Computed values

At the r2SCAN meta-GGA level, tetragonal Pr2Ni2Cd [P4/mbm] shows an intrinsic coherence length ξ0 from r²SCAN of 624 nm, a r2SCAN London penetration depth λL in the clean limit of 69 nm, a r2SCAN product λ⟨ω²⟩ of EPC constant and mean square phonon frequency of 68 meV² and a r2SCAN logarithmically averaged phonon energy ħω_log of 10.5 meV. According to r2SCAN meta-GGA, NiPd2Te2 [Ibam] has an intrinsic coherence length ξ0 from r²SCAN of 3015 nm, a r2SCAN London penetration depth λL in the clean limit of 64 nm, a product λ⟨ω²⟩ of EPC constant and mean square phonon frequency of 64 meV² and a r2SCAN logarithmically averaged phonon energy ħω_log of 9.8 meV. At the r2SCAN meta-GGA level, Sc2Zn3Ga3 [Pmmm] shows an intrinsic coherence length ξ0 from r²SCAN of 5878 nm, a r2SCAN London penetration depth λL in the clean limit of 41 nm, a product λ⟨ω²⟩ of EPC constant and mean square phonon frequency of 125.6 meV² and a r2SCAN logarithmically averaged phonon energy ħω_log of 15.7 meV. At the r2SCAN meta-GGA level, PtGe2 [Pnnm] shows an intrinsic coherence length ξ0 from r²SCAN of 1127 nm, a r2SCAN London penetration depth λL in the clean limit of 55 nm, a r2SCAN product λ⟨ω²⟩ of EPC constant and mean square phonon frequency of 127 meV², a r2SCAN logarithmically averaged phonon energy ħω_log of 12.7 meV and a Jd (clean limit) of 3 MA/cm². According to r2SCAN meta-GGA, Rh8Ir [I4/mmm] has an intrinsic coherence length ξ0 from r²SCAN of 1071 nm, a r2SCAN London penetration depth λL in the clean limit of 28 nm, a r2SCAN product λ⟨ω²⟩ of EPC constant and mean square phonon frequency of 196 meV² and an ωln of 20.9 meV. At the r2SCAN meta-GGA level, orthorhombic Tm4Pd3Ge [Pmm2] shows an intrinsic coherence length ξ0 from r²SCAN of 837 nm, a r2SCAN London penetration depth λL in the clean limit of 66 nm, a r2SCAN product λ⟨ω²⟩ of EPC constant and mean square phonon frequency of 62 meV² and an ωln of 9.3 meV.